Computed values

| Compound | Space group | Theory | ρ [g/cc] | Energy above the convex hull of competing phases [meV per atom] | Total density of states (TDOS) at E_F [per eV per atom] |
|---|---|---|---|---|---|
| Tm₃Ru₂Ge₃ | Cmcm, orthorhombic | r2SCAN | 10.00 | -13 | 0.35 |